Calculated properties

Ta₆InSb(3 1 2) slab (Pm3̄) by r²SCAN -> surface energy γ 2.15 J/m²
Mn₃GeO₈ (C2/m) by HSE06 -> theoretical VBM–CBM gap 2.38 eV
ordered CdSiAs₀.₅P₁.₅ (C2) by r²SCAN -> G-modulus 40 GPa, Young's modulus (Y) 104 GPa
RhPtAl₂ (Fm3̄m) by PBEsol -> theoretical density 10.64 g/cm3, D(EF) 0.63 per eV per atom